SiMe3F adsorbed on bare C54-TiSi2(001) (coverage 0.64 per nm², intact) was studied in rev-vdW-DF2 (remark: not checked against measurements; the thin slab distorts; the surface is metastable, as it has a lower form; at best metastable, as a reacted form is lower in r2SCAN+rVV10), where its electronic adsorption energy ΔE_ads, exothermic negative equals -0.87 eV.